{"formula": "Hf5C4N", "sg": "Immm", "xc": "PBEsol", "V/N [Å³ per atom]": 12}
{"formula": "Au5BaZn", "sg": "I-4m2, tetragonal", "xc": "MACE-MPA-0 (machine-learned potential)", "remark": "without LO-TO splitting", "highest-frequency Γ mode without LO–TO splitting [1/cm]": 148}
{"formula": "Br3Mn", "sg": "R-3, rhombohedral", "case": "no spin", "xc": "r2SCAN+rVV10", "a-axis lattice constant [angstrom]": 6.267, "cell length c [angstrom]": 17.66, "calculated density [g/cm3]": 4.887, "mean distance to the closest neighbouring atom [angstrom]": 2.414}
{"formula": "C6H8F4Hg2N2", "sg": "P-1", "xc": "HSE06+D3(BJ)", "calculated bandgap energy [eV]": 4.0}
{"formula": "Cd5SSe5Zn", "sg": "P3m1, trigonal", "xc": "GW (G0W0@r2SCAN)", "calculated minimum direct energy gap [eV]": 1.588}
{"formula": "Hf4ZrRh", "sg": "P4/mmm", "case": "+1% uniaxial strain along [001]", "xc": "LDA", "electronic density of states near the Fermi level (within about 0.2 eV) [states/eV per atom]": 1.039}
{"formula": "Ga3N8Y5", "sg": "C222, orthorhombic", "case": "on the lattice of Sc5Ga3N8", "xc": "HSE06", "calculated bandgap energy [eV]": 1.8}
{"formula": "Co2Ga2Sn", "sg": "P-3m1, trigonal", "xc": "PBEsol", "remark": "without LO-TO splitting", "highest-frequency Γ mode without LO–TO splitting [1/cm]": 275}
{"formula": "CrSbF6", "sg": "R-3", "xc": "SevenNet-l3i5 (machine-learned potential)", "Hill-averaged shear modulus GH [GPa]": 17.47, "E_VRH [GPa]": 36.74, "C11 [GPa]": 33.12, "C12 [GPa]": -9.35, "C13 [GPa]": 11.84, "C33 [GPa]": 43.96}
{"formula": "C4OS5", "sg": "Pc, monoclinic", "case": "at 8 GPa", "xc": "HSE06+D3", "electron effective mass [m_e]": 1.28}
{"formula": "As2Cs3Li3", "sg": "R-3m, rhombohedral", "xc": "HSE06", "calculated minimum direct energy gap [eV]": 2.105}
{"formula": "Sb8S9", "sg": "R-3m", "xc": "r2SCAN+D3(BJ)", "V/N [Å³ per atom]": 25}
{"formula": "FeMnNi5Pt", "sg": "Amm2, orthorhombic", "case": "+1% uniaxial strain along [100]", "xc": "PBEsol+DMFT", "largest long-lived d-shell local moment in the paramagnetic state [Bohr magnetons]": 3.527, "largest instantaneous d-shell magnetic moment [Bohr magnetons]": 3.693}
{"formula": "NaMnSb2", "sg": "P4/nmm", "xc": "LAK", "electronic density of states near the Fermi level (within about 0.2 eV) [states/eV per atom]": 0.483, "maximum local spin moment [Bohr magnetons]": 4.065}
{"formula": "AlBi2O6Ru", "sg": "R-3m, rhombohedral", "xc": "PBEsol", "net spin moment [μ_B/atom]": 0.1}
{"formula": "LaO3Sc", "sg": "P2/c, monoclinic", "case": "on the lattice of LaLuO3", "xc": "PBEsol", "mean distance to the closest neighbouring atom [angstrom]": 2.171, "mean distance between the scandium site and the 6 closest atoms [angstrom]": 2.201}
{"formula": "CaCrS2", "sg": "P4/nmm, tetragonal", "xc": "r2SCAN", "calculated bandgap energy [eV]": 0.0}
{"formula": "S7SeTiW3", "sg": "P3m1, trigonal", "xc": "r2SCAN+D3(BJ)", "calculated bandgap energy [eV]": 0.0}
{"formula": "O6PbSnTi2", "sg": "Amm2, orthorhombic", "case": "-0.5% uniaxial strain along [100]", "xc": "r2SCAN", "remark": "doubtful", "electron effective mass [m_e]": 1.28}
{"formula": "GeInP", "sg": "P63mc, hexagonal", "xc": "r2SCAN", "formation energy [eV atom⁻¹]": 0.1}
{"formula": "MoReS2Te2", "sg": "Cm, monoclinic", "case": "+1.2% shear strain between [001] and [010]", "xc": "HSE03", "calculated bandgap energy [eV]": 0.0}
{"formula": "PbNiC2O6", "sg": "R-3m", "case": "at 7.5 GPa", "xc": "LAK", "direction-averaged hole mass mh (harmonic mean) [m_e]": 3.121, "maximum local spin moment [Bohr magnetons]": 1.743}
{"formula": "AuCu2GaS4", "sg": "C2, monoclinic", "xc": "PET-OMAD-S (machine-learned potential)", "V/N [Å³ per atom]": 19}
{"formula": "C6H8Cl6Cu2N4", "sg": "P-1, triclinic", "xc": "r2SCAN+D3(BJ)", "remark": "not the ground state; doubtful", "direction-averaged hole mass mh (harmonic mean) [m_e]": 1.563}